Calculated properties

* amorphous phase of In-Ga-Zn-O with 1:1:4 cation stoichiometry, Zn atom (neighbours O at 2.02, 2.02, 2.03, 2.14 and 2.33 Å; nearest metal Zn at 2.83 Å), non-defective cell, melt-quench realization 1: HSE06 ΔSCF on r2SCAN geometries (remark: not checked against measurements; a learned potential made the glass) E<sub>B</sub>(Zn 2p) − ⟨E<sub>B</sub>(Zn 2p, defect-free film)⟩ 0.07 eV
* interstitial H near the interface of pseudomorphic Si on Si0.75Ge0.25(001), Si<sub>0.75</sub>Ge<sub>0.25</sub> side of interface 1, 8.2 Å in, coordinated by 2 Si when charged +1 and by 1 Si when charged -1: TASK (remark: one site in one model; the same calculation in HSE06 missed its lab check) defect transition level (+1/-1) above E<sub>V</sub> of Si<sub>0.75</sub>Ge<sub>0.25</sub> 0.41 eV
* Si(100)-2×1 with the dangling bond of every dimer atom saturated by one I, etch step (*Si)2(*SiI)SiI + HI(g) → (*Si)(*SiI)SiI2 + *SiH (HI breaking the Si-Si back bond), 1.18 nm² slab model: r2SCAN+rVV10 (remark: includes the strain of a crowded layer) ZPE(TS) − ZPE(adsorbed reactant) -0.03 eV, ZPE correction to the transition-state energy relative to the separated reactants -0.02 eV, ZPE correction to E<sub>ads</sub> (before reaction) 0.02 eV, ΔZPE_rxn (separated reactants → product) 0.07 eV
* non-crystalline Si<sub>3</sub>N<sub>4</sub> with 4.3 surface NH<sub>2</sub> and 4.3 surface NH per square nanometer, reaction [C5H7O2]* + Mo(NMe2)4 → NMe2* + [C5H7O2]Mo(NMe2)3 (Mo(NMe2)4 = tetrakis(dimethylamido)molybdenum) at a full inhibitor layer of acetylacetone (enol) (bound by Hacac + NH2* → C5H7O2* + NH3; 3.4 per nm²), less one molecule per cell,, slab cell with a surface area of 1.16 nm²: optB88-vdW//r2SCAN+rVV10 (remark: not checked against measurements; from a constrained structure, not a true saddle; its edge-sharing tetrahedra may be unusually reactive; one patch of a glass that a learned potential made; the slab has a lower form) apparent barrier (transition state vs. separated reactants) 2.84 eV, barrier height measured from the adsorbed state 4.10 eV
* C–C bond cleavage in star-shaped C4* to give CCC* + C* on the Si-terminated CoSi<sub>2</sub>(111) surface, star-C4: three bare carbon atoms around a fourth: RPBE//rev-vdW-DF2 (remark: the surface itself rearranges) activation barrier relative to the adsorbed reactant 1.27 eV
* phosphosilicate glass with one P to eight Si (modelled as Si32P4O74), reaction P=O + NH3 → P(NH2)-OH of one molecule with one P=O bond, mean over 3 typical bonds: rev-vdW-DF2 on r2SCAN+rVV10 geometries (remark: barely checked against measurements; the glass is a bond-switching model; probably about 0.2 eV too low, to judge by coupled cluster on molecules) TS energy (relative to the isolated molecule and bare glass) 1.34 eV
* neutral He atom interacting with a neutral Ar atom in vacuum, state: lowest found, energy reference: free atoms: scalar-relativistic LDA (remark: the same calculation in r2SCAN missed its lab check on noble gases' repulsion below 80 eV) two-body interaction energy at 1.2 Å separation 9.969 eV, two-body interaction energy at 1.3 Å separation 7.122 eV, two-body interaction energy at 1.4 Å separation 5.018 eV, two-body interaction energy at 1.5 Å separation 3.488 eV, two-body interaction energy at 1.6 Å separation 2.393 eV, two-body interaction energy at 1.8 Å separation 1.078 eV
* MeSH adsorbed on fluorinated monoclinic HfO2(-111), with 18.3 F per nm², coverage 0.76 per nm², intact: r2SCAN+rVV10 (remark: not checked against measurements; the surface is metastable, as it has a lower form; a bond of the surface opens) adsorption energy E<sub>ads</sub> (negative = exothermic) -0.91 eV
* pristine AlN(11-20), reaction GaCH3(g) → GaCH3* (adsorption of a growth species), lateral cell size 1.07 nm²: r2SCAN+rVV10 (remark: not checked against measurements) adsorption energy (negative if bound) -2.57 eV
* ZnF<sub>2</sub>(ads) on W(110): rev-vdW-DF2 (remark: an adsorbate has partly split; some starts fell apart, so it may be short-lived) change in zero-point energy upon adsorption -0.01 eV, q<sub>ads</sub> (Bader) -1.02 e, ΔΦ upon adsorption (1 adsorbate per 1.14 nm²) -0.14 eV, highest adsorbate normal-mode frequency (harmonic approximation) 427 cm⁻¹
* wurtzite AlN(0001) slab between two RhAl(110) contacts held at equal potential, 8 cation layers thick, CsCl-type RhAl strained to match the film, single domain with abrupt interfaces, layers numbered along the polarization direction: r2SCAN+rVV10 (remark: not checked against measurements; the electrode is strained by up to 6.4%) plane-resolved DOS at E = E<sub>F</sub> in cation plane no. 1 0.0045 per eV per cation, plane-resolved DOS at E = E<sub>F</sub> in cation plane no. 2 0.00090 per eV per cation, plane-resolved DOS at E = E<sub>F</sub> in cation plane no. 3 8.3e-05 per eV per cation, plane-resolved DOS at E = E<sub>F</sub> in cation plane no. 4 1.3e-05 per eV per cation, plane-resolved DOS at E = E<sub>F</sub> in cation plane no. 5 4.2e-05 per eV per cation, plane-resolved DOS at E = E<sub>F</sub> in cation plane no. 6 0.00030 per eV per cation
* aqueous cleavage of the Si-O bond of SiF-O at a corner of the cage Si4O6, whose other corners bear H (a cluster model of SiO2) by acid hydrolysis with H3O⁺, plus 3 explicit H2O, etchant conc. 1 M, proceeding associatively: PBE0-D3(BJ)/SMD//B3LYP-D4 (remark: this method missed its lab check; probably too high, as the hydronium must stay beside the bond) Gibbs free energy barrier at 25 °C (largest rise from the reactants or any preceding minimum) 66.4 kJ/mol, log₁₀(k<sub>TST</sub>/s⁻¹) per bond (25 °C, [etchant] = 1 M) 1.2
* reaction Ru(CH<sub>2</sub>CHCHCH<sub>2</sub>)* + O* → Ru(CH<sub>2</sub>CHCHCH)* + OH* on the Ru(10-15) surface: r2SCAN+rVV10//rev-vdW-DF2 (remark: the same calculation in rev-vdW-DF2 missed its lab check) activation energy E<sub>a</sub> (reference: reactants adsorbed separately) 2.03 eV
* H at an interstitial site in amorphous In-Ga-Zn oxide (In:Ga:Zn = 1:4:1 at. ratio): r2SCAN meta-GGA (remark: a learned potential made the glass; not checked against measurements; some of its traps are shallow in r2SCAN, and may ionise in a larger cell) site-to-site standard deviation of the energy difference between the OH configuration with two adjacent trapped electrons and the hydride configuration (q = -1) 0.51 eV
* amorphous InGaZnO4 (cooled at 3 K/ps), Ga atom (bonded to 5 O; 3.71 Å from the defect) at an O vacancy (charge +2; the missing O was bonded to 2 Ga and 1 Zn; nearest metals Ga at 1.9 Å, Ga at 2.0 Å, Zn at 2.7 Å, Zn at 2.8 Å and Zn at 3.2 Å): HSE06 on r2SCAN geometries (remark: such values missed their lab check; a learned potential made the glass; the sign means little, as η is near 1) ⁷¹Ga quadrupole coupling C_Q (eQV_zz/h) 16.1 MHz
* adsorbed (CH<sub>3</sub>)<sub>3</sub>CN on Mo(110) with preadsorbed O at 9.1 atoms/nm², lateral cell area: 1.75 nm²: rev-vdW-DF2 (remark: this method missed its lab check on clean surfaces) E<sub>form</sub> (ref. CH<sub>4</sub>(g), NH<sub>3</sub>(g), H<sub>2</sub>(g)) 1.05 eV
* CaRh2P2 [I4/mmm], r2SCAN structure: LAK + Boltzmann transport with a constant relaxation time (remark: the same calculation in r2SCAN missed its lab check on Hall coefficients for a constant mean free path; so anisotropic that a polycrystal's value can lie far from the mean) weak-field ordinary Hall coefficient at 295 K with the magnetic field along the a axis 0.279 ×10⁻¹⁰ m³/C, initial slope dρ_H/dB of the ordinary Hall resistivity at 295 K for B ∥ c (negative if electron-like) 3.38 ×10⁻¹⁰ m³/C, orientation-averaged normal Hall coefficient at 295 K (low field, negative for n-type conduction) 1.31 ×10⁻¹⁰ m³/C
* one Pt atom on free-standing monolayer h-BN with a four-atom hole (one N and its three neighbours) whose 6 rim atoms each carry one H, where it lands, in a periodic sheet of 74 atoms: HSE06+rVV10 on r2SCAN+rVV10 geometries HOMO level, with the atom-side vacuum level as zero -5.78 eV, lowest unoccupied molecular orbital (LUMO) energy with respect to the vacuum on the atom's side of the sheet -2.82 eV
* substitutional Co on the Mo site in freestanding 2H-MoTe<sub>2</sub> monolayer: HSE06 hybrid DFT (remark: r2SCAN+rVV10 and HSE06 give different structures; such sites, shapes and spins missed their lab check) shortest Co–Te bond length, charge state 0 2.55 Å, q<sub>Bader</sub>(Co), charge state 0 0.26 e
* CH<sub>2</sub>CH(ads) on Co(0001): rev-vdW-DF2 (remark: this method missed its lab check) formation energy referenced to gas-phase CH<sub>4</sub> and H<sub>2</sub> 1.78 eV
* titanium adatom on a free-standing trigonal-prismatic (2H) MoS<sub>2</sub> monolayer: r2SCAN+rVV10 (remark: such values missed their lab check) (2+/+) defect level above the top of the valence band 0.09 eV, (2+/+) defect level below the bottom of the conduction band 1.68 eV, ε(+2/+1) vs. vacuum -6.07 eV, (+/0) defect level above the top of the valence band 0.57 eV, donor ionization energy (+/0) 1.19 eV, ε(+1/0) vs. vacuum -5.59 eV
* 4H-SiC(000-1) with single-bilayer steps and hydrogen passivation everywhere but the reaction site, reaction Br* + H* → HBr(g) (recombinative desorption) at an atom of a step's edge and the lower terrace's nearest (Si-Br and C-H), lateral cell area of 2.62 nm²: r2SCAN+rVV10 (remark: other bonds change too) zero-point vibrational energy (ZPVE) correction to the reaction energy for forming the separated products -0.19 eV
* gas-phase reaction BH2N(C(CH3)(NCH(CH3)2))(CH(CH3)2) → CH3CH(CH3)NC(CH3)NC(CH3)CH3 + BH3: transition-state theory on r2SCAN-D4//PBE0-D3(BJ) with Lindemann falloff (remark: the same calculation in ωB97M-V missed its lab check on main-group rates; the saddle lies below the separated products) upper bound on the rate constant as log10(k/s⁻¹), 300 °C, 100 Pa N<sub>2</sub> -3.6
* interstitial Ga in PSG, P/Si = 0.125, +1 charge state, average over supercells: r2SCAN meta-GGA (remark: the glass is a bond-switching model) Bader charge of Ga at the transition state of migration 0.87 e, total magnetic moment at the transition state of migration 0 μ_B, Ga nearest-neighbor distance at the top of the migration barrier 2.38 Å, elastic strain energy of the glass network at the migration transition state 0.59 eV